Calculated properties

[GGA-PBEsol] N solute at an asymmetric (10 -6 -4 1)/(8 -6 -2 -9) boundary (θ = 70°) in HCP Ru, most stable arrangement found, 3.97 solute atoms per nm² (remark: not checked against measurements; the solute changed the boundary's structure; a lower structure may exist): E_seg relative to the most stable site in bulk Ru, averaged per solute atom (negative if bound) = -1.97 eV